Simulation summary

At the r2SCAN-D4//ωB97X-D3(BJ) level, the gas-phase dissociative ionization e⁻ + GeCl → Ge + Cl⁺ + 2 e⁻ (remark: not checked against measurements; an atom's spin-orbit lowering may be too small) shows a thermochemical threshold energy at 0 K of 17.19 eV.
According to HSE06-D3(BJ)//r2SCAN+rVV10, the etch step (*Ge)(*GeH)2GeF + HF(g) + HF(g) → (*Ge)(*GeH)GeF2 + *GeH2 + HF(g) (HF breaking the Ge-Ge chain bond, with a second HF as the proton's relay) on hydrogen-terminated germanium (110) with one Ge-H bond per top-layer atom (1.36 nm² cell) (remark: its k-points omit Γ, so the gap may be too wide) has a computed gap of the thin slab with its surface states (before the step) of 2.47 eV, a highest occupied level of the slab (before the step, relative to vacuum) of -5.35 eV, a lowest unoccupied level of the slab (before the step, relative to vacuum) of -2.88 eV, a computed gap of the thin slab with its surface states (at the transition state) of 2.18 eV, a computed gap of the thin slab with its surface states (after the step, with any gaseous product gone) of 2.41 eV and a highest occupied level of the slab (after the step, with any gaseous product gone, relative to vacuum) of -5.45 eV.
At the RPBE on r2SCAN+rVV10 geometries level, one Ni atom on free-standing single-layer 1H-MoS2 with 2 S vacancies at nearest separation across the two faces, at +2% (tensile) biaxial strain (remark: the same calculation in r2SCAN+rVV10 missed its lab check; the top is a crossing of two electronic states) shows an energy relative to the free atom (at the transition state for passing through) of -1.95 eV and an energy relative to an adatom on the pristine sheet (at the transition state for passing through) of 0.78 eV.
At the optB88-vdW//rev-vdW-DF2 level, the reaction chain-C6* → CCCCC* + C* on Al/Co-terminated CoAl(110) (chain-C6: a chain of bare carbon atoms) (remark: not checked against measurements) shows a reaction energy (each species adsorbed separately) of 0.17 eV.